crystalline W3Al on amorphous HfSiO4 / r²SCAN (remark: a learned potential made the glass; this method failed its lab check) / effective work function: 4.448 eV
R-3m CaCN2 (01-12) on top of P6_3mc GaN (11-20) / r²SCAN+rVV10 with HSE06 band edges / valence offset (film less substrate): 0.22 eV / conduction offset (film less substrate): 1.87 eV
R-3c RhF3 (10-14) on top of F-43m CdS (110) / r²SCAN+rVV10 with HSE06 band edges / valence offset (film less substrate): -0.93 eV / conduction offset (film less substrate): 0.16 eV
Co2Si deposited on ZnO (0001) / r²SCAN with HSE06 band edges (remark: this method failed its lab check) / electron barrier: -0.50 eV / hole barrier: 2.99 eV
Pbca PdS2 (001) on top of P-4m2 InGaP2 (001) [zincblende (100)] / r²SCAN+rVV10 with HSE06 band edges / valence offset (film less substrate): -0.31 eV / conduction offset (film less substrate): -1.18 eV
monolayer WSSe (Se side down) on Sb(01-12) / r²SCAN+rVV10 with HSE06 band edges (remark: this method failed a lab check: a barrier's change between two contacts, against spectra) / electron barrier: 0.936 eV / hole barrier: 0.994 eV
aluminum replacing gallium or indium at the interface of TiN(001) on In0.5Ga0.5As(001), 1.44×10¹⁴ per cm² / HSE (remark: an idealized interface; the same calculation in r2SCAN failed its lab check on Si and Ge) / segregation energy (from the interior of In0.5Ga0.5As): -0.09 eV
substitutional Ge on the Ga site at the Pt(311)/GaN(10-10) interface, 2.02×10¹⁴ per cm² / HSE (remark: the reference site may not be converged; a lone dopant may differ; an idealized interface; the same calculation in r2SCAN failed its lab check on Si and Ge) / segregation energy (from the interior of GaN): -1.92 eV
P6/mmm SrAg5 (10-10)/Im-3m Fe (110) junction / r²SCAN+rVV10 / work of separation: 2.56 J/m² / shortest distance across: 2.55 Å / contact potential: -0.81 eV
Pt (111)/1L MoSe2 / r²SCAN+rVV10 with HSE06 band edges (remark: this method failed a lab check: a barrier's change between two contacts, against spectra) / electron barrier: 1.042 eV / hole barrier: 0.763 eV
Pm-3m TbHg (110)/Pnma SrCaSi (001) junction / r²SCAN+rVV10 / shortest distance across: 2.87 Å / interface dipole: 1.46 eV
GaAs/Al0.375Ga0.625As interface, strained to GaAs (110) / HSE06+SOC / electron barrier from the first layer into the second: 0.295 eV / hole barrier from the first layer into the second: 0.212 eV / calculated first layer's gap: 1.304 eV / calculated second layer's gap: 1.811 eV